Calculated properties

At the vdW-DF-C09 level, NiAu2In in P4/mmm (on the lattice of PdAu2In) shows a density of states within about 0.2 eV of the Fermi level of 0.599 states/eV per atom, a mean Fermi velocity of 4.976 10⁵ m/s and a largest spin moment on one atom of 0.000 μB. At the r2SCAN level, tetragonal Ni5CoPtMn in P4/mmm, No. 123 shows a net magnetic moment of 1.22 μB per atom. According to LDA, tetragonal ZnRb2GeTe4 in I-42m, No. 121 (remark: doubtful: it includes the strain energy of another functional's geometry) has a formation energy of -0.54 eV per atom. At the PBEsol level, trigonal VNb2Zr2N5 in P3m1, No. 156 shows a resistivity at 300 K of 30.3 μΩ cm. At the r2SCAN level, tetragonal HfSrO3 in I4/mcm, No. 140 ((001) plane strained biaxially by +2%) shows a strain normal to the (001) plane of -0.938 %. According to r2SCAN, monoclinic MoHfTiSi6 in P2, No. 3 has a volume of 14.4 Å³ per atom. According to N12-SX, trigonal Ga5In3As8 in P3m1, No. 156 has a calculated band gap of 0.69 eV. According to r2SCAN, tetragonal MgBaAsF in P4/nmm, No. 129 has a lowest optical phonon at the zone centre (negative if imaginary) of 65.69 cm⁻¹, a mean lattice thermal conductivity at 300 K of 5.219 W/(m K), a lattice thermal conductivity across the c axis at 300 K of 6.436 W/(m K) and a mean lattice thermal conductivity at 300 K with a single isotope of each element of 5.364 W/(m K). At the PBEsol level, trigonal Zn7CaO8 in P3m1, No. 156 ((10-10) plane strained biaxially by +1.5%) shows a lowest optical phonon at the zone centre (negative if imaginary) of 82.67 cm⁻¹. At the PBEsol level, ZnPInS4 in Imma shows a mean electron effective mass of 0.25 electron masses. At the PBEsol level, monoclinic SnCdAg2Se3S in Pm, No. 6 shows a shear modulus (Hill average) of 10.46 GPa, a Young's modulus (Hill average) of 29.37 GPa, a highest zone-centre vibration of the computed cell of 252.1 cm⁻¹, an energy of mixing from Ag2CdSnS4 and Ag2CdSnSe4 in the Pm structure of 18.39 meV/atom, a Poisson's ratio (Hill average) of 0.404 and a longitudinal speed of sound in a polycrystal of 3.397 km/s. At the PBEsol level, orthorhombic B5N3PAs in Imm2, No. 44 shows a calculated band gap of 0.20 eV. According to r2SCAN, InSb (+2.4% [001] uniaxial strain) has an energy relative to the unstrained cell of 2.461 meV/atom and a uniaxial stress, positive in tension of 0.982 GPa. At the r2SCAN+D3(BJ)-ATM level, triclinic InNa3I3Cl3 in P1, No. 1 (remark: doubtful: the cell and its end members may not have kept one structure) shows an energy of mixing from Na3InCl6 and Na3InI6 in the R-3 structure of 17.48 meV/atom. At the PBEsol level, tetragonal SnCuAg in I4mm, No. 107 shows a density of 9.306 g/cm³, a mean distance to the nearest neighbour of 2.741 Å, a lattice constant a of 3.520 Å, a lattice constant c of 8.358 Å and a mean distance from the Sn site to its 14 nearest neighbours of 3.038 Å. According to HSE12s, tetragonal Ga6AuLa in P4/mmm, No. 123 (at 10 GPa) has a lowest optical phonon at the zone centre (negative if imaginary) of 43.31 cm⁻¹. According to MACE-MPA-0 (machine-learned potential), tetragonal Ni2NbSi2 in I4/mmm, No. 139 has an elastic constant C44 of 84.38 GPa, a Poisson's ratio (Hill average) of 0.327, a longitudinal speed of sound in a polycrystal of 6.370 km/s, a transverse speed of sound in a polycrystal of 3.231 km/s and an elastic Debye temperature of 460.0 K. At the vdW-DF-cx level, rhombohedral Si3H12GaN in R3m, No. 160 (remark: doubtful: it includes the strain energy of another functional's geometry) shows a formation energy of -0.03 eV per atom. At the PET-MAD-S 1.6 (machine-learned potential) level, tetragonal Ag2BaBr8 in I422, No. 97 (remark: doubtful: it relaxed to a cell whose proportions differ from the given one's by over 8%; without LO-TO splitting) shows a highest zone-center phonon frequency of 246 cm⁻¹. According to PBEsol, monoclinic Ni5Fe3 in P2/m, No. 10 has a bulk modulus of 219 GPa. According to PET-MAD-S 1.6 (machine-learned potential), PtSiS in Pca21 has a bulk modulus of 138 GPa. At the EV93 level, monoclinic Ga2Ge2O7 in C2/m, No. 12 shows a mean electronic relative permittivity of 3.602 and a long-wavelength refractive index (mean over directions) of 1.898. According to LAK, tetragonal V2Ta2GeSi in P4mm, No. 99 has a formation energy of -0.52 eV per atom. According to revTPSS, trigonal Al9Sc2Zr in P-3m1, No. 164 has a volume of 16.9 Å³ per atom.